DFT results

| compound | symmetry | method | refractive index perpendicular to the c axis at 589 nm | refractive index n in the crystallographic c direction at λ = 589 nm |
|---|---|---|---|---|
| Li2AgSbSe4 | I-4, no. 82 | r2SCAN+rVV10 shifted to the HSE06 gap | 3.03 | 3.32 |